{"compound": "Bi₂Ti₃O₉(100)", "space_group": "Ima2", "method": "HSE06, as a correction to r2SCAN+rVV10", "remark": "from the mean of two faces 1.1 eV apart", "ionisation potential at the HSE06 level [eV]": 6.06, "electron affinity χ of the lowest-energy surface calculated with HSE06 [eV]": 2.41}
{"compound": "RbNb₅O₁₃", "space_group": "P2/c", "method": "r²SCAN", "modulus of rigidity [GPa]": 46, "modulus of elasticity in tension [GPa]": 118}
{"compound": "CaO", "space_group": "P6₃/mmc", "method": "G0W0 from r2SCAN", "calculated smallest direct gap from G0W0 with spin-orbit coupling [eV]": 7.02, "calculated Eg,dir − Eg (G0W0+SOC) [eV]": 0.43}
{"compound": "Mn₂Fe₆AuN₉", "space_group": "R-3m", "method": "r²SCAN", "cell volume per atom [A^3/atom]": 10.8}
{"compound": "Sr₂GeO₄", "space_group": "I4/mmm", "method": "r²SCAN", "cell volume per atom [A^3/atom]": 13.0}
{"compound": "LuZrW₃C₅", "space_group": "Pmn2₁", "system": "copper dissolved at low concentration", "method": "r²SCAN", "solution enthalpy ΔH_sol of copper [eV]": 3.01, "solution enthalpy ΔH_sol of Cu at the solid solubility limit [eV]": 3.01, "ΔV per Cu atom [Å3]": 10.0, "heat of solution at saturation minus that from the element [eV]": 0.00}
{"compound": "Pb₄ScNb₃O₁₃", "space_group": "R3m", "method": "r²SCAN", "calculated energy gap [eV]": 2.19}
{"compound": "Mn2Os3Si", "space_group": "Immm", "system": "no spin", "method": "r²SCAN", "cell volume per atom [A^3/atom]": 12.6}
{"compound": "Cs₈La₁₀N₂S₁₇", "space_group": "Cm", "method": "r²SCAN", "density [g/cm3]": 4.39, "atomisation energy per atom [eV atom⁻¹]": 4.91}
{"compound": "Sr₃Cd₂P₂Se₂", "space_group": "R-3m", "method": "r²SCAN", "net spin moment [Bohr magnetons per atom]": 0.00}
{"compound": "YTe₃", "space_group": "Cmcm", "method": "r2SCAN+rVV10", "ΔEf [eV atom⁻¹]": -1.08}
{"compound": "ZrSnO3", "space_group": "R-3", "system": "(0001) surface", "method": "RPBE", "RPBE ΔE_ads(*H) [eV]": 1.53}
{"compound": "VO(AsO₄)", "space_group": "Pnma", "system": "(100) surface", "method": "r2SCAN+rVV10", "surface energy per unit area [J m⁻²]": 0.74}
{"compound": "KNaTiGeO5", "space_group": "P1", "method": "HSE", "calculated energy gap [eV]": 5.44}
{"compound": "SrAl₂Te₄(100)", "space_group": "Fddd", "method": "r2SCAN+rVV10", "surface energy per unit area [J m⁻²]": 0.45}
{"compound": "Sc₉Sb₃N₈", "space_group": "P3m1", "method": "r²SCAN", "ΔEf [eV atom⁻¹]": -1.79}
{"compound": "La2TiTe4Se", "space_group": "Pnma", "method": "the study of doping limits (r2SCAN+rVV10, against HSE06's band edges)", "p-type Fermi-level pinning energy above the valence-band maximum [eV]": -0.28, "n-type doping limit (E_CBM − EF) [eV]": 0.04}
{"compound": "Sm₃Al₃V₂O₁₂", "space_group": "Ia-3d", "method": "r²SCAN", "remark": "4f moments left out; the magnetic order is undecided", "net spin moment [Bohr magnetons per atom]": 0.20}
{"compound": "Zr₃Nb₃CN₅", "space_group": "P4mm", "method": "r²SCAN", "density [g/cm3]": 7.63, "decomposition energy (negative if stable) [meV atom⁻¹]": 100, "atomisation energy per atom [eV atom⁻¹]": 7.09, "D(EF) [per eV per atom]": 0.41}
{"compound": "TiW₂Au(101)", "space_group": "P4₂/mmc", "method": "r²SCAN", "work function φ [eV]": 4.23}
{"compound": "KHgSnNb₃S₆(0001)", "space_group": "P6₃", "method": "r2SCAN+rVV10", "remark": "perhaps lowered by a distortion", "surface energy per unit area [J m⁻²]": 0.28}
{"compound": "CaGe", "space_group": "Cmcm", "method": "r²SCAN", "ΔEf [eV atom⁻¹]": -0.76}
{"compound": "Pt₆SnBi", "space_group": "Cmcm", "method": "r²SCAN", "modulus of rigidity [GPa]": 34, "modulus of elasticity in tension [GPa]": 95}
{"compound": "Ba₁₅GdMnSc₁₅O₄₀", "space_group": "P1", "method": "r²SCAN", "cell volume per atom [A^3/atom]": 15.5}
{"compound": "Na₂Ba₅Mg₃H₁₈", "space_group": "R-3", "method": "DD-RSH-CAM with spin-orbit coupling", "calculated DD-RSH-CAM Eg(min. direct) − Eg(fundamental) [eV]": 0.05}
{"compound": "Li₁₁InMo₆O₂₄", "space_group": "P1", "method": "HSE", "cell volume per atom [A^3/atom]": 13.8}
{"compound": "CaMg2P2", "space_group": "P-3m1", "method": "HSE06 with spin-orbit coupling where it matters, at 300 K", "HSE06 density-of-states hole mass mdh [mₑ]": 0.61}
{"compound": "mariinskite (BeCr₂O₄)", "system": "(100) surface", "method": "r²SCAN", "surface energy per unit area [J m⁻²]": 2.07}
{"compound": "MgAl₂HfN₄", "space_group": "R-3m", "method": "r²SCAN", "density [g/cm3]": 5.88, "decomposition energy (negative if stable) [meV atom⁻¹]": 173, "atomisation energy per atom [eV atom⁻¹]": 5.80}
{"compound": "Cs2CdSnO4", "space_group": "I-4", "method": "r²SCAN", "ΔEf [eV atom⁻¹]": -1.58}
{"compound": "CuV₂O₅", "space_group": "Pmmn", "method": "r²SCAN", "net spin moment [Bohr magnetons per atom]": 0.00}
{"compound": "Ca₃Al₂Te₂O₁₂", "space_group": "P1", "method": "r²SCAN", "modulus of rigidity [GPa]": 99, "modulus of elasticity in tension [GPa]": 248}